formula, case, theory, remark, result
m-HfO2(-111) with surface hydroxyls present as bridging OH (2.3 nm⁻²) and terminal OH (2.3 nm⁻²), "reaction O-H* + Hf(NEtMe)4 → O-Hf(NEtMe)3* + HNEtMe (Hf(NEtMe)4 = tetrakis(ethylmethylamido)hafnium), surface cell area 1.31 nm²", optB88-vdW//r²SCAN+rVV10, not checked against measurements, "energy of the adsorbed products relative to the separated reactants -2.97 eV; overall energy change of reaction from isolated reactants to isolated products -2.41 eV; ΔE_rxn (separated reactants → separated products, surface annealed) -2.67 eV; by-product desorption energy 0.56 eV"
clean TiN(100), "reaction Ru(EtCp)(NC4H4) → C11H12NRu* + H* (by C-H scission, on the surface's metal atoms; Ru(EtCp)(NC4H4) = (ethylcyclopentadienyl)(pyrrolyl)ruthenium), surface cell area 1.16 nm²", rev-vdW-DF2//r²SCAN+rVV10, not checked against measurements, energy of the adsorbed products relative to the separated reactants -1.21 eV